First-principles data

RhAl [Pm-3m], antisite disorder, long-range order parameter 0.51, where 1 is ordered and 0 random / r²SCAN on PBEsol geometries (remark: the lattice partly rebuilt itself on relaxing; a cell changed shape, which a film might not allow; not fully relaxed) / approximate Rh share of the projected DOS at the Fermi level: 96 % / approximate Al share of the projected DOS at the Fermi level: 4 %
Al3Ti (titanium trialuminide) [No. 139], random distribution of titanium vacancies, D0₂₂ structure, 12.0 defects per 100 lattice sites, i.e. 48% of the Ti sublattice / r²SCAN on PBEsol geometries (remark: many defects may have changed form on relaxing; a cell changed shape, which a film might not allow) / approximate Ti share of the projected DOS at the Fermi level: 69 % / approximate Al share of the projected DOS at the Fermi level: 31 %
NiSi2 (nickel disilicide) [No. 225], random distribution of silicon vacancies, Si-site fraction 4%, overall site fraction 2.9/100 / r²SCAN on PBEsol geometries / approximate Ni share of the projected DOS at the Fermi level: 68 % / approximate Si share of the projected DOS at the Fermi level: 32 %
AlRe2 [No. 139], random distribution of aluminum vacancies, Al-site fraction 19%, overall site fraction 6.2/100 / r²SCAN on PBEsol geometries (remark: a cell changed shape, which a film might not allow) / approximate Al share of the projected DOS at the Fermi level: 1 % / approximate Re share of the projected DOS at the Fermi level: 99 %
NiSi (nickel monosilicide) [No. 62], platinum atoms randomly occupying nickel lattice sites, Ni-site fraction 6%, overall site fraction 3.1/100 / r²SCAN on PBEsol geometries / approximate Ni share of the projected DOS at the Fermi level: 78 % / approximate Si share of the projected DOS at the Fermi level: 19 % / approximate Pt share of the projected DOS at the Fermi level: 3 %
Mo (molybdenum) [No. 229], boron atoms inserted at random interstitial positions, 3.0 for every 100 atomic sites of the perfect crystal / r²SCAN on PBEsol geometries / approximate Mo share of the projected DOS at the Fermi level: 100 % / approximate B share of the projected DOS at the Fermi level: 0.0 %
IrSi (iridium monosilicide) [No. 62], anti-site disordering, chemical long-range order 0.50 on a scale from 0 for random to 1 for ordered / r²SCAN on PBEsol geometries (remark: the lattice partly rebuilt itself on relaxing; a cell changed shape, which a film might not allow; not fully relaxed) / approximate Si share of the projected DOS at the Fermi level: 11 % / approximate Ir share of the projected DOS at the Fermi level: 89 %
Ta2N (ditantalum nitride) [No. 164], sulfur atoms randomly occupying nitrogen lattice sites, N-site fraction 36%, overall site fraction 12.1/100 / r²SCAN on PBEsol geometries / approximate Ta share of the projected DOS at the Fermi level: 95 % / approximate N share of the projected DOS at the Fermi level: 3 % / approximate S share of the projected DOS at the Fermi level: 2 %
ReAl6 [No. 63], anti-site disordering, chemical long-range order 0.00 on a scale from 0 for random to 1 for ordered / r²SCAN on PBEsol geometries (remark: the perfect host distorts too; the lattice partly rebuilt itself on relaxing; a cell changed shape, which a film might not allow; not fully relaxed) / approximate Al share of the projected DOS at the Fermi level: 38 % / approximate Re share of the projected DOS at the Fermi level: 62 %
AlIr [No. 221], hydrogen atoms inserted at random interstitial positions, 11.8 for every 100 atomic sites of the perfect crystal / r²SCAN on PBEsol geometries (remark: a cell changed shape, which a film might not allow; not fully relaxed) / approximate Ir share of the projected DOS at the Fermi level: 96 % / approximate Al share of the projected DOS at the Fermi level: 4 % / approximate H share of the projected DOS at the Fermi level: 0.0 %
CoSi2 (cobalt disilicide) [No. 225], random distribution of cobalt vacancies, Co-site fraction 36%, overall site fraction 12.1/100 / r²SCAN on PBEsol geometries / approximate Co share of the projected DOS at the Fermi level: 61 % / approximate Si share of the projected DOS at the Fermi level: 39 %
TiSi2 (titanium disilicide) [No. 63], anti-site disordering, chemical long-range order 0.91 on a scale from 0 for random to 1 for ordered / r²SCAN on PBEsol geometries / approximate Ti share of the projected DOS at the Fermi level: 83 % / approximate Si share of the projected DOS at the Fermi level: 17 %
Mo5Si3 (pentamolybdenum trisilicide) [No. 140], molybdenum atoms randomly occupying silicon lattice sites, Si-site fraction 17%, overall site fraction 6.2/100 / r²SCAN on PBEsol geometries / approximate Si share of the projected DOS at the Fermi level: 1 % / approximate Mo share of the projected DOS at the Fermi level: 99 %
Ta (tantalum) [No. 229], boron atoms inserted at random interstitial positions, 12.0 for every 100 atomic sites of the perfect crystal / r²SCAN on PBEsol geometries / approximate Ta share of the projected DOS at the Fermi level: 99 % / approximate B share of the projected DOS at the Fermi level: 1 %
AlZr [No. 63], random distribution of zirconium vacancies, Zr-site fraction 12%, overall site fraction 6.2/100 / r²SCAN on PBEsol geometries (remark: many defects may have changed form on relaxing) / approximate Zr share of the projected DOS at the Fermi level: 92 % / approximate Al share of the projected DOS at the Fermi level: 8 %
Ru (ruthenium) [No. 194], carbon atoms inserted at random interstitial positions, 3.1 for every 100 atomic sites of the perfect crystal / r²SCAN on PBEsol geometries / approximate Ru share of the projected DOS at the Fermi level: 100 % / approximate C share of the projected DOS at the Fermi level: 0.0 %